Simulation summary

the reaction Rh(C2H4)2Cp(g) + 49/2 H2O2(g) → Rh(s) + 9 CO2(g) + 31 H2O(g) was studied in RPBE//rev-vdW-DF2 (remark: this method missed its lab check, putting depositions too far uphill), where its ΔE$_{rxn}$ (electronic) equals -78.73 eV, its Δ$_r$G at 200 °C, p$_i$ = 1 bar for every gas equals -88.43 eV, its Δ$_r$G at 300 °C, p$_i$ = 1 bar for every gas equals -90.36 eV and its Δ$_r$G at 400 °C, p$_i$ = 1 bar for every gas equals -92.23 eV.

Within optB88-vdW//rev-vdW-DF2, the reaction MoHCp(CO)3(g) + 5/2 HCHO(g) → Mo(s) + 5/2 C2H2(g) + 11/2 CO(g) + 3 H2(g) (remark: this method missed its lab check, putting depositions too far uphill) is found to have a ΔE$_{rxn}$ (electronic) of 8.84 eV, a Δ$_r$G at 200 °C, p$_i$ = 1 bar for every gas of 2.87 eV, a Δ$_r$G at 300 °C, p$_i$ = 1 bar for every gas of 1.80 eV and a Δ$_r$G at 400 °C, p$_i$ = 1 bar for every gas of 0.73 eV.

Within r²SCAN+rVV10//rev-vdW-DF2, the reaction Ir(C2H4)2(acac)(g) + 3/2 N2H4(g) → Ir(s) + 2 C2H4(g) + 3 HCN(g) + 2 CO(g) + 5 H2(g) (acac: acetylacetonate) (remark: this method missed its lab check, putting depositions too far uphill) is found to have a ΔE$_{rxn}$ (electronic) of 7.43 eV, a Δ$_r$G at 200 °C, p$_i$ = 1 bar for every gas of -0.61 eV, a Δ$_r$G at 300 °C, p$_i$ = 1 bar for every gas of -1.96 eV and a Δ$_r$G at 400 °C, p$_i$ = 1 bar for every gas of -3.33 eV.

the reaction 3 IrCp(CO)2(g) + 10 SiH3Cl(g) → Ir3Si5(s) + 3 CpH(g) + 5 SiCl2(g) + 6 CO(g) + 27/2 H2(g) was studied in r²SCAN+rVV10//rev-vdW-DF2 (remark: this method missed its lab check, putting depositions too far uphill), where its ΔE$_{rxn}$ (electronic) equals 6.02 eV, its Δ$_r$G at 200 °C, p$_i$ = 1 bar for every gas equals -3.36 eV, its Δ$_r$G at 300 °C, p$_i$ = 1 bar for every gas equals -5.13 eV and its Δ$_r$G at 400 °C, p$_i$ = 1 bar for every gas equals -6.91 eV.